Q: What does DFT-r2SCAN give for bcc Mo(110) with an ordered adlayer of one H atom per primitive surface cell (primitive surface cell) (remark: the layer's order was imposed)?
A: The mean Mo-H nearest-neighbour distance for bonds between added atoms and the substrate is 1.98 Å.